Calculated properties

formula & space group & case & method & remark & result & experiment \\
\hline
CsCrS2 & Immm & spins ferromagnetic & r2SCAN meta-GGA & - & DOS within ~0.4 eV of EF 0.413 states/eV per atom; spin polarization near the Fermi level 99.98 %; largest local magnetic moment (spin contribution) 3.022 μB & - \\
Ta4FeP & #124 & +1.2% (001) biaxial strain & GGA-PBEsol & - & DOS within ~0.4 eV of EF 0.869 states/eV per atom; strain-induced change in total energy 5.753 meV/atom; average in-plane stress (tensile positive) 4.881 GPa & - \\
niobium(IV) oxide & #12 & - & revTPSS & - & DOS within ~0.4 eV of EF 0.285 states/eV per atom & - \\
C6H14AgN4O12 & #2 & +2% (001) biaxial strain & r2SCAN meta-GGA & doubtful: the average over energy may be far from the value at the Fermi level itself, and can even change the other way & DOS within ~0.4 eV of EF 0.086 states/eV per atom & - \\
L10 PtMn & - & - & MS2 & doubtful: the run may have ended in a false, metastable or unconverged electronic or spin state & DOS within ~0.4 eV of EF 0.429 states/eV per atom; largest local magnetic moment (spin contribution) 3.778 μB & ordered moment 4.3 μB (for Mn, atomically ordered) \\
Ti5Co6Ni & Immm & at 4.5 GPa & GGA-PBEsol & - & DOS within ~0.4 eV of EF 0.789 states/eV per atom & - \\
V3SnO8 & #3 & +1.5% (100) biaxial strain & r2SCAN meta-GGA & - & DOS within ~0.4 eV of EF 0.282 states/eV per atom; spin polarization near the Fermi level 99.75 %; largest local magnetic moment (spin contribution) 1.198 μB; strain-induced change in total energy 4.360 meV/atom; average in-plane stress (tensile positive) 4.708 GPa & - \\
FeIr2Al4 & I4/mmm & - & BLYP & - & DOS within ~0.4 eV of EF 0.346 states/eV per atom & - \\
MgPt2Ni & P4/mmm & no spin & r2SCAN meta-GGA & - & DOS within ~0.4 eV of EF 0.909 states/eV per atom; total energy relative to the FM-initialised calculation 118.8 meV per Ni atom & - \\
Mn2Ni3AlS8 & #166 & - & DFT-LDA & - & DOS within ~0.4 eV of EF 0.603 states/eV per atom; spin polarization near the Fermi level -18.50 %; largest local magnetic moment (spin contribution) 3.357 μB & - \\
Ni3HgAlGa & #47 & +0.5% (001) biaxial strain & GGA-PBEsol & - & DOS within ~0.4 eV of EF 0.481 states/eV per atom; strain-induced change in total energy 0.357 meV/atom; average in-plane stress (tensile positive) 0.885 GPa & - \\
Ba2Ni3PdP8 & P-4m2 & - & GGA-PBEsol & - & DOS within ~0.4 eV of EF 0.362 states/eV per atom & - \\